First-principles data

compound & space group & case & theory & remark & result \\
\hline
BaSrBi$_{2}$S$_{5}$ & #8 & applied [100]–[010] shear of +1.2% & DFT-PBEsol & without LO-TO splitting & top optical phonon 271 cm⁻¹ \\
CaInVF$_{6}$ & #149 & under uniaxial strain of -0.75% in the [0001] direction & DFT-HSE06 & - & lowest optical phonon at the zone centre (negative if imaginary) 50.25 cm⁻¹ \\
BAl$_{4}$Sb$_{3}$As$_{2}$ & #160 & - & SevenNet-0 (machine-learned potential) & - & volume 25.2 Å³ per atom \\
Ba$_{2}$CuSi & #160 & - & DFT-PBEsol & - & elastic constant C13 5.77 GPa; elastic constant C33 30.28 GPa; elastic constant C44 1.28 GPa; Drude plasma energy (mean over directions) 2.719 eV; Drude plasma energy (in the basal plane) 2.867 eV; Drude plasma energy (along c) 2.395 eV \\
wolframite-type ScNbO$_{4}$ & #13 & - & DFT-HSE06 & - & volume 11.6 Å³ per atom \\
CaAl$_{2}$S$_{4}$ & #166 & applied [1$\bar{1}$00]–[0001] shear of +3% & HSE06+D3 & without LO-TO splitting & top optical phonon 601 cm⁻¹ \\
CdHg$_{4}$SeTe$_{4}$ & #160 & +4.5% biaxial (11$\bar{2}$0) strain at constant perpendicular cell length & DFT-PBEsol & - & lowest optical phonon at the zone centre (negative if imaginary) 17.44 cm⁻¹ \\
CoPdNi$_{4}$ & #156 & under uniaxial strain of +2.4% in the [11$\bar{2}$0] direction & WC & - & density of states within about 0.2 eV of the Fermi level 1.442 states/eV per atom; spin polarisation near the Fermi level -74.70 %; largest spin moment on one atom 1.782 μB \\
tetragonal Ag2BeSe4Ti & I-4 & at 1 GPa & SevenNet-0 (machine-learned potential) & without LO-TO splitting & top optical phonon 461 cm⁻¹ \\
InGa$_{4}$P$_{5}$ & #160 & under uniaxial strain of -2% in the [0001] direction & DFT-r2SCAN & - & static permittivity 11.7 \\
ZrTiPSe2 & P2/m & - & vdW-DF3-opt1 & - & energy of formation -1.28 eV per atom \\
LiAlTe2 & P3m1 & - & HSE03 & - & calculated band gap 1.07 eV \\